First-principles data

[DFT-PBEsol] Co (Fm-3m), B step (close-packed, with a triangular microfacet) on the (111) surface, unreconstructed, one layer high, from the vicinal (775) surface with terraces 13.4 Å wide, for the Co atom with 11 neighbours within 2.94 Å: z − z_bulk (z along the outward normal of the vicinal surface) = 0.04 Å, average bond length change relative to bulk = -0.3 %, occupied d-band center relative to the Fermi level = -2.21 eV, atomic magnetic moment = 1.61 μB